DFT results

When orthorhombic BaSrPdAg (No. 38) (under biaxial strain of +2% in the (001) plane, other dimensions fixed) is calculated with r²SCAN, the lowest optical phonon at the zone centre (negative if imaginary) is 57.90 cm⁻¹.
We ran r2SCAN+SOC on orthorhombic TiVRu₂N₂ (No. 44) and found that its energy of formation is -0.60 eV/atom.
When stannite-type Cu₂CdSiTe₄ (+1% (001) biaxial strain) is calculated with evGW@r2SCAN, the calculated smallest direct gap is 1.095 eV.
When VCuAu2 (I-4m2) is calculated with MACE-MPA-0 (machine-learned potential) (remark: not the ground state; without LO-TO splitting), the top optical phonon is 173 cm-1.
When orthorhombic PdInSn (No. 46) is calculated with HSE (remark: without LO-TO splitting), the top optical phonon is 195 cm-1.
We ran PET-OMAD-S (machine-learned potential) on tetragonal HfZrZnIn (No. 139) and found that its bulk modulus is 103 GPa.
We ran GGA-PBEsol on tetragonal Ti₂TaZrN₄ (No. 139) (remark: without LO-TO splitting) and found that its top optical phonon is 632 cm-1.
We ran MACE-MPA-0 (machine-learned potential) on Al4NPAs2 (Pm) (remark: without LO-TO splitting) and found that its top optical phonon is 588 cm-1.
In experiments on unstrained Pt (fcc, Fm-3m), the resistivity is 9.81 μΩ cm (273 K). We ran GGA-PBEsol on Pt (Fm-3m) (+3% uniaxial strain along [111]) (remark: doubtful) and found that its phonon-limited resistivity at 300 K is 8.5 μΩ cm.
When monoclinic SrZn₂F₆ (No. 12) (+1.2% (001) biaxial strain) is calculated with r²SCAN, the longest distance from Zn to its first shell of neighbours is 2.119 Å and the strain normal to the (001) plane is -1.248 %.
When hexagonal ZrRu₆P₄ (No. 187) is calculated with MS-B86bl, the volume is 13.6 Å³/atom.
When rhombohedral Ba₂AgP (No. 160) is calculated with r²SCAN, the mean electron mass is 0.42 m_e.
When hexagonal V₄C₂PS (No. 187) is calculated with SevenNet-l3i5 (machine-learned potential), the volume is 11.2 Å³/atom.
We ran GFN1-xTB (tight binding) on hexagonal ordered Sn₀.₂₅Si₀.₇₅ (No. 187) and found that its lowest optical phonon at the zone centre (negative if imaginary) is 41.98 cm⁻¹.
We ran r²SCAN on rhombohedral Nb₂CoIr₃ (No. 166) and found that its net moment is 0.34 μB/atom.
We ran MACE-MPA-0 (machine-learned potential) on orthorhombic LuGaO₃ (No. 74) (remark: without LO-TO splitting) and found that its top optical phonon is 670 cm-1.
When orthorhombic ordered CsVBr₂.₅Cl₀.₅ (No. 38) is calculated with GGA-PBEsol (remark: not the ground state), the energy of formation is -1.40 eV/atom.
When monoclinic Sr₂AgSn (No. 5) is calculated with MACE-MPA-0 (machine-learned potential) (remark: doubtful: it relaxed to a cell whose proportions differ from the given one's by over 8%), the highest zone-centre vibration of the computed cell is 121.8 cm⁻¹.
We ran r²SCAN on trigonal KLiPdCl₆ (No. 149) (-0.8% (11-20) biaxial strain) and found that its strain normal to the (11-20) plane is 0.721 %.
When rhombohedral ordered Sn₀.₇₅Si₀.₂₅O₂ (No. 148) is calculated with PET-OMat-S (machine-learned potential) (remark: without LO-TO splitting), the top optical phonon is 690 cm-1.
We ran r2SCAN+D3(BJ) on rhombohedral ordered Mg₀.₅Cd₀.₂₅Zn₀.₂₅S (No. 160) (remark: doubtful: it includes the strain energy of another functional's geometry) and found that its energy of formation is -1.26 eV/atom.
When orthorhombic ordered Al₀.₂₅Sc₀.₂₅In₀.₅N (No. 65) is calculated with revPBE0, the volume is 11.4 Å³/atom.
We ran r²SCAN on tetragonal CsMg₄PAs₂ (No. 123) (under an applied pressure of 1.5 GPa) (remark: without LO-TO splitting) and found that its top optical phonon is 333 cm-1.
When orthorhombic Ba₂GeSe₄ (No. 40) is calculated with HSE, the calculated band gap is 2.80 eV.